Computed values

| compound | symmetry | case | method | remark | result |
|---|---|---|---|---|---|
| [Ga(C$_{4}$H$_{4}$O$_{5}$)(H$_{2}$O)$_{3}$]⁺ dissolved in water | - | octahedral, singlet, ligand bound by 1 alcohol OH and 2 carboxyl O, protonated at coordinated alcohol O; ligand, in any protonation state: L-malate | B3LYP-D4/C-PCM with no outer waters | - | distance from the most positive H to its bonded O atom 0.974 Å; ZPE 432.6 kJ/mol; Ga coordination number 6 |
| amorphous mixed oxide of indium, gallium and zinc in the atomic proportions 1:3:6 | - | Ga atom (bonded to 4 O; 3.27 Å from the defect) at interstitial H (charge -1; as H on metal; nearest metals Zn at 1.6 Å, Ga at 2.4 Å, Zn at 2.8 Å, Zn at 2.9 Å and Zn at 3.0 Å) | r2SCAN meta-GGA | not checked against measurements; a learned potential made the glass; usually not the lowest form at this charge; without the cell's charged background, about 0.2 eV higher per unit of positive charge; with the core hole its sign may differ | initial-state Ga 1s binding energy relative to the average for gallium in the defect-free film -0.30 eV; initial-state Ga 1s core-level shift (CLS) from the same atom's binding energy in the pristine structure -0.01 eV |
| ZnInGaO4 | R3m | vacancy on O's site, ordered model, (1 Ga + 3 In)-coordinated O site, charge +2, no free-carrier scattering, averaged over directions | HSE06 (partly with r²SCAN force constants) + T-matrix and Boltzmann transport | the same calculation in r2SCAN missed its lab check on dopants that give free carriers; the defect's scattering is probably a little low; the real, disordered material conducts heat much less well; a lower structure may have been missed; this charge state may not be the stable one | number density of defects degrading the 300 K lattice thermal conductivity by 10% 5.4e+19 per cm³ |
| CH$_{2}$NC* on W(110) | - | - | rev-vdW-DF2 | - | nearest surface W distance from adsorbate C 2.11 Å; nearest surface W distance from adsorbate N 2.18 Å; longest C–N bond in the adsorbed species 1.42 Å; adsorbate C–H bond length 1.10 Å |
| wurtzite ZnO | P6$_{3}$mc | Se$_\text{O}$, charge 0, atom: Zn with 3 O at 1.96 to 1.97 Å and 1 Se at 2.33 Å, 2.3 Å from the defect | r2SCAN meta-GGA | - | ground-state partial charge on zinc from Bader analysis 1.15 e; Zn Bader charge variation ΔQ with respect to the perfect lattice -0.12 e |
| reaction SiH2Cl2* → SiH2Cl* + Cl* on Co/Si-terminated CoSi(100) precovered with 8.5 Cl per nm² | - | surface cell area 1.17 nm² | rev-vdW-DF2 | this method missed its lab check on clean surfaces' barriers; the surface itself rearranges; it may split as it lands; the layer rearranges into a higher form than its reference, and a lower one may exist | activation energy (E$_{a}$) relative to the adsorbed reactant state 2.65 eV |
| Ge (Fd-3m) with Tl on 3.12% of the Ge sites (1.4×10²¹ cm⁻³) | - | periodic array of neutral dopants, at the undoped r2SCAN lattice, no spin-orbit coupling, conduction band edge taken at L | LAK on r²SCAN geometries | not checked against measurements | Fermi level position below the valence band maximum of the undoped host at the same hole concentration with a jellium background 0.484 eV |
| COOH* on Al/Co-terminated CoAl(110) | - | - | rev-vdW-DF2 | this method missed its lab check | formation energy referenced to gas-phase H$_{2}$O, CH$_{4}$ and H$_{2}$ 0.88 eV |
| transition state in the aqueous oxidation of the Si-Ge bond of Si(GeH3)(OH)2-GeH3 (a cluster model of SiGe) by Cl2 | - | 3 further explicit waters, etchant at 1 mol/L, one-step oxidation; at this point: Si-Cl forms, Ge-Cl forms, Si-Ge breaks and Cl-Cl breaks | ωB97M-V/SMD//B3LYP-D4 | - | Si-Ge WBO (bond to leaving group) 0.69; intrinsic atomic orbital partial charge on the central silicon atom 1.19 e; IAO partial charge of the leaving germanium atom 0.15 e; Si-Cl Wiberg bond order (forming bond) 0.13 |
| amorphous In-Zn-O with In:Zn = 1:2 | - | H atom (neighbours Zn at 1.71 Å (which has 4 O), Zn at 1.85 Å (3 O), In at 1.96 Å (4 O); nearest O at 2.42 and 2.52 Å) at an O vacancy holding two H (charge +1; as two H on metals; the missing O was bonded to 1 In and 3 Zn; nearest metals Zn at 1.7 Å, In at 1.9 Å, Zn at 2.2 Å, Zn at 2.7 Å and In at 3.2 Å) | LAK on r²SCAN geometries | a learned potential made the glass; this form is never the stable one in HSE06 | N$_{s}$↑ − N$_{s}$↓ in the atom's PAW sphere 0.095 electrons |
| first transition state in the aqueous cleavage of the Si-O bond of Si(OSiH3)2(OH)-OSiH3 (a cluster model of SiO2) by two HF | - | 3 further explicit waters, etchant at 1 mol/L, its parts already together, associative path; at this point: Si-F forms | ωB97M-V/SMD//B3LYP-D4 | - | Si-O WBO (bond to leaving group) 0.60; intrinsic atomic orbital partial charge on the central silicon atom 1.90 e; IAO partial charge of the leaving oxygen atom -1.01 e; Si-F Wiberg bond order (forming bond) 0.26 |
| reaction TiBr$_{4}$(g) + 4/3 Si$_{3}$H$_{8}$(g) → TiSi$_{2}$(s) + 2 SiBr$_{2}$(g) + 16/3 H$_{2}$(g), per TiBr$_{4}$ consumed | - | - | CCSD(T) with measured sublimation enthalpies and rev-vdW-DF2's formation energy of the solid | - | reaction enthalpy at 298 K 1.74 eV |
| vacant oxygen site near the boundary between (11$\bar{2}$0)-oriented ZnO and its amorphous Al$_{2}$O$_{3}$ overlayer | - | 2.3 Å into the ZnO from interface 1, total charge +1, reaction: H in the O vacancy → the vacancy + H on a nearby anion | HISS | one path at one site in one model; the products have a lower arrangement; not checked against measurements | reverse reaction barrier 0.56 eV; energy of reaction (final minus initial state) 1.27 eV |
| methylated amorphous SiO2 (a model of SiOCH), with 2.8 Si-CH3 and 1.4 OH per nm² | - | reaction O-H* + RuCpEt(CO)2 → O-RuEt(CO)2* + CpH (RuCpEt(CO)2 = dicarbonyl(cyclopentadienyl)(ethyl)ruthenium) at a full inhibitor layer of acetic acid (bound by AcOH + OH* → C2H3O2* + H2O; 0.7 per nm²), 1.45 nm² cell | r²SCAN+rVV10 | not checked against measurements; one patch of a glass that a learned potential made; the slab may have a lower form | transition-state energy referenced to the reactants at infinite separation 1.18 eV; activation energy from the adsorbed state 1.78 eV; transition-state energy difference between the inhibited and uninhibited surfaces (inhibited − uninhibited, each at its best site) 0.66 eV; ΔE, separated reactants → adsorbed products 0.91 eV; reaction energy from the separated reactants to the separated products 1.95 eV |
| V | Im-3m | N trapped at a vacancy, vacancies in equilibrium, under 1 bar each of NH3 and H2, if no compound forms | PBEsol on rescaled r²SCAN geometries | not checked against measurements; run without spin, though r2SCAN would give the crystal moments; a site further from the vacancy may bind it more; beyond the dilute limit, so only a formal value | log10 of the equilibrium concentration of dissolved N in atoms per host atom at 400 °C -0.5; log10 of the equilibrium concentration of dissolved N in atoms per host atom at 800 °C 0.6 |
| CuAl2 | I4/mcm | free-standing 0.43 nm diameter [100] nanowire, 6 atoms per repeat, as Al4Cu2 | r2SCAN meta-GGA | - | proportion of bulk bonds up to 3.06 Å long missing from the unrelaxed as-cut structure 58 %; share of atoms with fewer nearest neighbours than in the bulk (ideal cut) 100 % |